Calculated properties

GaIn3As2Sb2(010) slab [#8], film thickness 6.6 Å | DFT-PBEsol | ionization energy: 4.8 eV
HfGe2N4 [#227] | BLYP | electron effective mass: 0.70 electron masses
Cu3AlIn2O6 [C2/m] | MACE-MPA-0 (machine-learned potential) | formation energy: -1.6 eV per atom
CdZn2Mg3Te6 [#8] | PET-OMat-S (machine-learned potential) | bulk modulus: 36 GPa
CdBa2As2 [#36] | HSE06@PBE | computed smallest direct gap: 1.060 eV
Hf4CN3(010) slab [#12], film thickness 8.1 Å | DFT (r2SCAN) | density of states within about 0.2 eV of the Fermi level: 0.486 states/eV per atom
Sn2SiGeO8 [#44] | DFT (LDA) | computed band gap: 1.6 eV
CoTaSb(110) slab [#216], film thickness 8.4 Å | DFT-PBE | ionization energy: 4.5 eV
MoHfN2(11-20) slab [#187], film thickness 6.0 Å | PET-OMAD-S (machine-learned potential) | surface energy: 1.8 J/m²
CdHg5S6 [P31m] | Stillinger-Weber (force field) | bulk modulus: 67 GPa
Hf2LaKO6(100) slab [#44], film thickness 11.7 Å | DFT-PBE | mean distance to the nearest neighbour: 2.136 Å | distance between the film's outermost nuclei: 10.71 Å | shortest distance between two atoms: 1.946 Å
AlBNP [P3m1], (11-20) surface, 11.1 Å film | DFT (r2SCAN) | surface energy: 1.4 J/m²
Ca3Sr [Pm-3m], (111) surface, 6.4 Å film | DFT (r2SCAN) | surface energy: 0.5 J/m²
anatase-type ZrO2 [I41/amd], (001) surface, 8.1 Å film | DFT-PBE | mean distance to the nearest neighbour: 2.084 Å | distance between the film's outermost nuclei: 6.401 Å | shortest distance between two atoms: 2.078 Å
Al4ZnNi(100) slab [#97], film thickness 12.1 Å | DFT-PBEsol | work function: 4.3 eV
W5Ge2Si8 [#107], Nb dopant on a W site (NbW) (site 5 of 5), Nb doping level: 10% | DFT-PBEsol | lattice constant a: 3.228 Å | lattice constant c: 39.67 Å | mean distance from the doped site to its 10 nearest neighbours: 2.660 Å | change in volume per atom: 0.645 %